DFT results

Ca₃SrO₄ (Pm3̄m) (+2% biaxial strain in the (001) plane) was studied in DFT-r2SCAN, where its theoretical density equals 3.722 g/cc, its mean distance to the closest neighbouring atom equals 2.426 Å, its shortest bond length from Sr to its first coordination sphere equals 2.426 Å, its d_max from Sr to its first coordination shell equals 2.500 Å and its strain component in the direction normal to (001) equals -1.000 %.
Within DFT-r2SCAN, Ag₂La₂O₅ (C2/m) (at 4 GPa) is found to have a d_max from Ag to its first coordination shell of 2.114 Å and a volume change of -3.791 %.
Within MACE-MPA-0 (machine-learned potential), Rh₅Ta₃ (Cmmm) (+1.6% biaxial strain in the (001) plane, other dimensions held) (remark: without LO-TO splitting) is found to have a top zone-centre optical mode of 181 cm^-1.
Pt₂Pd₃Mg (P3̄m1) was studied in DFT-HSE06 (remark: without LO-TO splitting), where its top zone-centre optical mode equals 258 cm^-1.
Within DFT-PBEsol, PbCd₅S₄Se₂ (P3m1) is found to have a volume per atom of 27 Å^3/atom.
TlCdAsCl6 (P312) was studied in DFT-r2SCAN, where its hole effective mass mh* harmonically averaged over directions equals 1.318 m₀.
Al₂Co₅La (I4/mmm) was studied in DFT (LDA), where its D(E) averaged from about 0.2 eV below to about 0.2 eV above EF equals 1.121 states/eV per atom, its electron spin polarization in an energy window around EF equals -45.29 % and its maximum site-projected spin moment equals 1.089 μB.
CdSnZn2Te4 (C2/m) (+3% biaxial strain in the (010) plane) was studied in PET-OMat-S (machine-learned potential) (remark: without LO-TO splitting), where its top zone-centre optical mode equals 132 cm^-1.